Simulation summary

With rev-vdW-DF2, we obtain for the band of the O-H stretch of OH bonded to Si (one mode per cell) at the reacting site after the step O-H* + MoCl5 → O-MoCl4* + HCl on α-cristobalite SiO2(101) with 4.9 single silanols per nm² (1.6 nm² cell) (remark: such values missed their lab check in r2SCAN+rVV10; the product may have lower forms) a harmonic frequency of 3685 cm-1.